DFT results

ωB97X-D3(BJ) run on gaseous SiHFClBr, name: bromochlorofluorosilane finished: Br-Si-H angle = 111 degrees, Cl-Si-F angle = 108 degrees, Cl-Si-H angle = 110 degrees, F-Si-H angle = 109 degrees